{"formula": "V_Ga close to the coherent Al0.5Ga0.5N/GaN(0001) heterointerface, Al0.5Ga0.5N strained to GaN", "case": "6.2 Å into the GaN from interface 1 (Ga-face (0001) GaN against Al0.5Ga0.5N), site bonded to 4 N", "xc": "HSE06", "remark": "one site in one model; this method missed its lab check", "Fermi level position above the Al0.5Ga0.5N VBM where the stable charge state changes between -1 and -2 [eV]": 2.29, "distance below the Al0.5Ga0.5N CBM of the Fermi level at which charge states -1 and -2 have equal formation energy [eV]": 1.86, "Fermi level position above the GaN VBM where the stable charge state changes between -2 and -3 [eV]": 2.23, "distance below the GaN CBM of the Fermi level at which charge states -2 and -3 have equal formation energy [eV]": 0.98, "Fermi level position above the Al0.5Ga0.5N VBM where the stable charge state changes between -2 and -3 [eV]": 2.70, "distance below the Al0.5Ga0.5N CBM of the Fermi level at which charge states -2 and -3 have equal formation energy [eV]": 1.45}